DFT results

1. one additional C atom incorporated in an amorphous Ti35Si22N43 matrix, single configuration, highest saddle point along the easiest infinite (percolating) pathway, Si/Si/Ti neighbours at 1.79/1.94/1.94 Å, no zero-point correction: RPBE on rescaled r²SCAN geometries (remark: not checked against measurements; a site's energy may be too low, if the glass itself settled; a most stable site has a host atom moved to another place, and a lower one may have been missed; for H in metallic glasses such barriers are mostly above the measured ones; a learned potential made the glass) E_a for diffusion 2.59 eV
2. an extra O atom in amorphous Ni50Zr50, in one cell, at the highest saddle of the easiest endless path, with nearby atoms Ni 1.99, Zr 2.08, Zr 2.21, Zr 2.46, Zr 2.50 Å away, without zero-point energy: PBEsol on rescaled r²SCAN geometries (remark: not checked against measurements; a site's energy may be too low, if the glass itself settled; a most stable site has a host atom moved to another place, and a lower one may have been missed; for H in metallic glasses such barriers are mostly above the measured ones; a learned potential made the glass) E_a for diffusion 1.63 eV
3. one additional O atom incorporated in an amorphous W2C matrix, individual cell, highest-lying saddle on the easiest path for long-range transport, W at 1.91, 1.93, 1.96 Å, zero-point vibrational energy omitted: PBEsol on rescaled r²SCAN geometries (remark: not checked against measurements; a most stable site has a host atom moved to another place, and a lower one may have been missed; for H in metallic glasses such barriers are mostly above the measured ones; a learned potential made the glass) E_a for diffusion 3.62 eV
4. one additional C atom incorporated in an amorphous Ta50Si20N30 matrix, in one cell, at the highest saddle of the easiest endless path, with nearby atoms Si 1.91, Ta 2.11, Ta 2.15, Ta 2.33, Ta 2.53 Å away, without zero-point energy: RPBE on rescaled r²SCAN geometries (remark: not checked against measurements; a cell of the glass isn't fully settled; the settled glass's own saddles weren't calculated, which makes the barrier unsure; a most stable site has a host atom moved to another place, and a lower one may have been missed; for H in metallic glasses such barriers are mostly above the measured ones; a learned potential made the glass) E_a for diffusion 2.70 eV
5. an extra He atom in amorphous Ru50Ta50, mean over cells, without zero-point energy: PBEsol on rescaled r²SCAN geometries (remark: not checked against measurements; a site's energy may be too low, if the glass itself settled; for H in metallic glasses such barriers are mostly above the measured ones; a learned potential made the glass) E_a for diffusion 1.27 eV
6. one additional B atom incorporated in an amorphous WSi2 matrix, in one cell, at the highest saddle of the easiest endless path, with nearby atoms Si 1.96, Si 2.03, W 2.16, W 2.28, W 2.50 Å away, without zero-point energy: r²SCAN (remark: not checked against measurements; the glass itself settled at a site, which makes this unsure; for H in metallic glasses such barriers are mostly above the measured ones; a learned potential made the glass) E_a for diffusion 1.70 eV
7. an extra C atom in amorphous W4N, in one cell, at the highest saddle of the easiest endless path, with nearby atoms W 1.94, W 1.96, W 2.22, W 2.28, W 2.30 Å away, without zero-point energy: PBEsol on rescaled r²SCAN geometries (remark: not checked against measurements; the glass itself settled at a site, which makes this unsure; a cell of the glass isn't fully settled; the settled glass's own saddles weren't calculated, which makes the barrier unsure; a most stable site has a host atom moved to another place, and a lower one may have been missed; for H in metallic glasses such barriers are mostly above the measured ones; a learned potential made the glass) E_a for diffusion 2.59 eV
8. one additional B atom incorporated in an amorphous TaN matrix, in one cell, at the highest saddle of the easiest endless path, with nearby atoms N 2.03, Ta 2.08, Ta 2.13, Ta 2.26, Ta 2.27, Ta 2.28, Ta 2.53 Å away, without zero-point energy: RPBE on rescaled r²SCAN geometries (remark: not checked against measurements; a most stable site has a host atom moved to another place, and a lower one may have been missed; for H in metallic glasses such barriers are mostly above the measured ones; a learned potential made the glass) E_a for diffusion 3.28 eV
9. one additional F atom incorporated in an amorphous Ti35Si22N43 matrix, single configuration, highest saddle point along the easiest infinite (percolating) pathway, Ti/Ti/Si neighbours at 1.99/2.00/2.40 Å, no zero-point correction: PBEsol on rescaled r²SCAN geometries (remark: not checked against measurements; a site's energy may be too low, if the glass itself settled; a most stable site has a host atom moved to another place, and a lower one may have been missed; for H in metallic glasses such barriers are mostly above the measured ones; a learned potential made the glass) E_a for diffusion 2.84 eV
10. one additional He atom incorporated in an amorphous Ta2N matrix, ensemble average over cells, no zero-point contribution: RPBE on rescaled r²SCAN geometries (remark: not checked against measurements; a cell of the glass isn't fully settled; the settled glass's own saddles weren't calculated, which makes the barrier unsure; a most stable site has a host atom moved to another place, and a lower one may have been missed; one hop may have a higher saddle; for H in metallic glasses such barriers are mostly above the measured ones; a learned potential made the glass) E_a for diffusion 2.78 eV
11. one additional O atom incorporated in an amorphous Mo2C matrix, ensemble average over cells, no zero-point contribution: PBEsol on rescaled r²SCAN geometries (remark: not checked against measurements; a most stable site has a host atom moved to another place, and a lower one may have been missed; for H in metallic glasses such barriers are mostly above the measured ones; a learned potential made the glass) E_a for diffusion 2.47 eV
12. an extra N atom in amorphous Ru50Ta50, in one cell, at the highest saddle of the easiest endless path, with nearby atoms Ta 2.01, Ru 2.02, Ta 2.03, Ta 2.31 Å away, without zero-point energy: RPBE on rescaled r²SCAN geometries (remark: not checked against measurements; a most stable site has a host atom moved to another place, and a lower one may have been missed; for H in metallic glasses such barriers are mostly above the measured ones; a learned potential made the glass) E_a for diffusion 1.79 eV
13. one additional Cl atom incorporated in an amorphous Al60Ti40 matrix, in one cell, at the highest saddle of the easiest endless path, with nearby atoms Ti 2.26, Al 2.29, Ti 2.33, Ti 2.34 Å away, without zero-point energy: r²SCAN (remark: not checked against measurements; a most stable site has a host atom moved to another place, and a lower one may have been missed; for H in metallic glasses such barriers are mostly above the measured ones; a learned potential made the glass) E_a for diffusion 1.89 eV
14. an extra Br atom in amorphous Ru50Ta50, in one cell, at the highest saddle of the easiest endless path, with nearby atoms Ru 2.33, Ta 2.39, Ta 2.50, Ru 2.61, Ru 2.71, Ta 2.74, Ta 2.77, Ta 2.85 Å away, without zero-point energy: RPBE on rescaled r²SCAN geometries (remark: not checked against measurements; a most stable site has a host atom moved to another place, and a lower one may have been missed; the chain of hops may not join up in DFT; for H in metallic glasses such barriers are mostly above the measured ones; a learned potential made the glass) E_a for diffusion 2.40 eV
15. one additional B atom incorporated in an amorphous Ti37Al27C36 matrix, in one cell, at the highest saddle of the easiest endless path, with nearby atoms Al 2.01, Al 2.03, Al 2.20, Al 2.29, Ti 2.29 Å away, without zero-point energy: PBEsol on rescaled r²SCAN geometries (remark: not checked against measurements; a most stable site has a host atom moved to another place, and a lower one may have been missed; for H in metallic glasses such barriers are mostly above the measured ones; a learned potential made the glass) E_a for diffusion 2.51 eV
16. one additional Br atom incorporated in an amorphous Ti37Al27C36 matrix, in one cell, at the highest saddle of the easiest endless path, with nearby atoms Ti 2.43, Al 2.45, Al 2.52, Ti 2.77 Å away, without zero-point energy: r²SCAN (remark: not checked against measurements; the glass itself settled at a site, which makes this unsure; a most stable site has a host atom moved to another place, and a lower one may have been missed; the chain of hops may not join up in DFT; for H in metallic glasses such barriers are mostly above the measured ones; a learned potential made the glass) E_a for diffusion 3.36 eV
17. an extra F atom in amorphous Ti47N33O20, in one cell, at the highest saddle of the easiest endless path, with nearby atoms Ti 1.93, Ti 1.98, Ti 2.41 Å away, without zero-point energy: RPBE on rescaled r²SCAN geometries (remark: not checked against measurements; a site's energy may be too low, if the glass itself settled; a most stable site has a host atom moved to another place, and a lower one may have been missed; for H in metallic glasses such barriers are mostly above the measured ones; a learned potential made the glass) E_a for diffusion 2.17 eV